- rhombohedral BeC2N2Pt [R3m]: r2SCAN meta-GGA volume 10.6 Å³/atom
- tetragonal As2BKPt4 [P4/mmm]: r2SCAN meta-GGA calculated energy gap 0.00 eV